First-principles data

crystal	symmetry	case	method	remark	result
ZrHf2Mg	P4mm, No. 99	-	GGA-PBEsol	-	D(E) averaged from about 0.2 eV below to about 0.2 eV above E_F 0.891 states/eV per atom; average Fermi velocity 2.975 10⁵ m/s; G_VRH 40.79 GPa; Hill-averaged Young's modulus 104.5 GPa; elastic tensor component C11 159.8 GPa; elastic tensor component C12 33.04 GPa
Y6As2PTe3	P-1, No. 2	tellurium-site chlorine (ClTe) (site 2 of 2), 1 in every 9 substituted	r²SCAN+SOC	-	D(E) averaged from about 0.4 eV below to about 0.4 eV above E_F 0.353 states/eV per atom
vanadium(III) oxyfluoride	P4_12_12, No. 92	-	r²SCAN	-	theoretical band gap 0.41 eV
fergusonite LuNbO4	C2/c	In substituting for Nb, 1 in 4	r²SCAN-L	doubtful: it includes the strain energy of another functional's geometry	substitution energy E_sub 8.28 eV
K6Na6Bi3Sb	Cm	-	GGA-PBEsol	-	alloy formation enthalpy from the P3m1 parent compounds K3Na3Bi2 and K3Na3Sb2 1.374 meV/atom
K2NiF4-type barium orthostannate	-	tin-site nickel (NiSn), 1 in every 5 substituted	r²SCAN	-	a 4.113 Å; unit-cell parameter c 13.26 Å; ⟨d_NN⟩ (dopant site, 6-fold coordination) 1.950 Å; per-atom volume change ΔV/V_0 -2.566 %
Ga4Zn3PtSr2	P-4m2, No. 115	neutral zinc vacancy (VZn) (4-fold site), supercell size: 30 atoms	r²SCAN	-	average outward displacement of the defect's nearest neighbors -0.183 Å; maximum atomic displacement in the host lattice 0.231 Å
ZnCa3N	Pm-3m, No. 221	nitrogen-site sulfur (SN), 1 in every 8 substituted	HISS	-	D(E) averaged from about 0.4 eV below to about 0.4 eV above E_F 0.443 states/eV per atom
CuRaB2O5	C2, No. 5	-	DD-r²SCANH	doubtful	theoretical widest band gap in the vicinity of the Fermi level 5.423 eV
Sn2Ge2S3Se5	P3m1	Al substituting for Sn (next to 6 Se), 1 in 6	r²SCAN+D3(BJ)	-	a 3.615 Å; unit-cell parameter c 24.40 Å; ⟨d_NN⟩ (dopant site, 6-fold coordination) 2.550 Å; per-atom volume change ΔV/V_0 -1.229 %
AgTi2	I4/mmm, No. 139	titanium-site tin (SnTi), 1 in every 18 substituted	optB86b-vdW	doubtful: it includes the strain energy of another functional's geometry	substitution energy E_sub -0.39 eV
Mn2TiS6	-	neutral sulfur vacancy (VS) (next to 2 Mn and 1 Ti) in a sheet, supercell size: 27 atoms	HISS	-	theoretical widest band gap in the vicinity of the Fermi level 0.794 eV; theoretical HOMO-LUMO gap 0.794 eV; net spin magnetisation per cell 20 μ_B; largest local spin magnetic moment μ_spin 3.904 μ_B
In8CuAgNi2	P422, No. 89	-	GGA-PBEsol	-	bulk elastic modulus 82 GPa
V3Ti4C3N4	R3m, No. 160	vanadium-site manganese (Mn_V) (site 3 of 3), Mn doping level: 16.7%	N12	doubtful: the result may owe much to the strain of another method's geometry	D(E) averaged from about 0.4 eV below to about 0.4 eV above E_F 0.562 states/eV per atom
TaPt4Zn3	P4/mmm	-	vdW-DF-cx	doubtful: it includes the strain energy of another functional's geometry	ΔH_f -0.63 eV atom⁻¹
Zr3FeCu	C2/m	(110) surface, 9.1 Å film	HSE	doubtful: it includes the strain energy of another functional's geometry	surface formation energy 1.92 J/m^2
Rh4TiCa2As3	P-4m2, No. 115	neutral native calcium interstitial (Ca_i), supercell size: 30 atoms	r²SCAN	-	D(E) averaged from about 0.4 eV below to about 0.4 eV above E_F 0.527 states/eV per atom
Ba4In2O	I41/amd	-	GGA-PBEsol	-	D(E) averaged from about 0.4 eV below to about 0.4 eV above E_F 0.386 states/eV per atom
InAu5Y4	P4/mmm, No. 123	-	PET-MAD-S 1.6 (machine-learned potential)	-	bulk elastic modulus 74 GPa
MoTi2ZrN2	P2/m, No. 10	nitrogen-site carbon (CN) (next to 4 Ti and 2 Zr), 1 in every 8 substituted	GGA-PBEsol	-	substitution energy E_sub 2.30 eV
Bi2AuTe	R-3m, No. 166	-	PET-OMat-S (machine-learned potential)	without LO-TO splitting	highest optical phonon frequency at Γ 110 cm^-1
Sr2Ag	I4/mcm	-	HSE12s	-	D(E) averaged from about 0.2 eV below to about 0.2 eV above E_F 0.751 states/eV per atom
Ta2RuSi2	C2/m	(100) surface, 8.6 Å film	LDA	-	vacuum work function 4.64 eV
CsInF3	R-3	neutral F vacancy, 30-atom cell	HSE	-	theoretical widest band gap in the vicinity of the Fermi level 2.050 eV; theoretical HOMO-LUMO gap 0.934 eV; net spin magnetisation per cell 1 μ_B; largest local spin magnetic moment μ_spin 0.150 μ_B